| crystal | space group | case | theory | In displacement from the ideal lattice site, charge state +1 [Å] |
|---|---|---|---|---|
| HfO2 | P42/nmc | In on Hf's site | DFT-r2SCAN | 0.14 |